| Formula | Symmetry | System | Theory | Remark | γ<sub>surf</sub> [J m⁻²] |
|---|---|---|---|---|---|
| Hf<sub>2</sub>CrN<sub>3</sub>(0 0 1) slab | Immm, No. 71 | slab thickness = 13.8 Å | PET-OMat-S (machine-learned potential) | - | 2.25 |
| YNiGa(0 1 0) slab | Pnma, No. 62 | slab thickness = 8.5 Å | SevenNet-0 (machine-learned potential) | - | 1.06 |
| Pt<sub>2</sub>Pd<sub>2</sub>Sn(0 0 1) slab | C2/m, No. 12 | slab thickness = 13.3 Å | DFT-r2SCAN | - | 1.86 |
| rock-salt strontium monosulfide(1 1 0) slab | - | slab thickness = 4.2 Å | HISS | doubtful: it includes the strain energy of another functional's geometry | 0.76 |
| YPt<sub>2</sub>Al(10-10) slab | P6<sub>3</sub>/mmc, No. 194 | slab thickness = 11.2 Å | DFT-r2SCAN | - | 1.94 |
| Ti3Ir2NiInAl2 | Amm2 | (010) surface, 18.7 Å film | r²SCAN+rVV10 | - | 3.04 |
| Ti2Rh | I4/mmm | (001) surface, 4.8 Å film | DFT-r2SCAN | - | 2.74 |
| YAlCO(11-20) slab | R-3m, No. 166 | slab thickness = 3.4 Å | N12 | doubtful: it includes the strain energy of another functional's geometry | 1.46 |
| TiRhCoZn(1 1 0) slab | F-43m, No. 216 | slab thickness = 10.4 Å | PET-OMat-S (machine-learned potential) | - | 1.97 |
| HfVO4 | P21/c | (001) surface, 9.7 Å film | SevenNet-0 (machine-learned potential) | - | 0.90 |
| scheelite-type rubidium perrhenate(0 0 1) slab | - | slab thickness = 13.0 Å | DFT-PBEsol | - | 0.14 |
| LaAgCuGe<sub>2</sub>(1 0 0) slab | I-4m2, No. 119 | slab thickness = 4.3 Å | DFT-r2SCAN | - | 1.18 |
| AuGaS<sub>2</sub>(11-20) slab | R-3m, No. 166 | slab thickness = 3.6 Å | DFT-PBEsol | - | 0.14 |
| MnAl<sub>3</sub>(1 0 0) slab | P4<sub>2</sub>/mnm, No. 136 | slab thickness = 15.5 Å | DFT-r2SCAN | - | 1.62 |
| FeCo<sub>3</sub>(11-20) slab | R-3m, No. 166 | slab thickness = 4.9 Å | DFT-HSE06 | doubtful: it includes the strain energy of another functional's geometry | 2.22 |
| Sc<sub>4</sub>Ru<sub>2</sub>PdGa(11-20) slab | R-3m, No. 166 | slab thickness = 9.1 Å | PET-OMAD-S (machine-learned potential) | - | 1.53 |